[r²SCAN] Tl2TiO3 (Pnma, no. 62), (102)-oriented surface: surface energy = 0.28 J/m²
[HSE] Sn2Te2Se (Pnma, no. 62): calculated least direct gap = 0.34 eV
[r²SCAN] BiMoO4 (P2_1/c, no. 14): calculated band gap = 0.43 eV
[r²SCAN] AgZn2GaO4 (I-42m, no. 121): magnetic moment = 0.00 μB per atom